Calculated properties

crystal; space group; functional; mean Ce Bader volume [Å3]; mean Cu Bader volume [Å3]; mean Al Bader volume [Å3]
intermetallic CeCuAl; P6̄2m, #189; r2SCAN meta-GGA; 21.8; 21.2; 17.5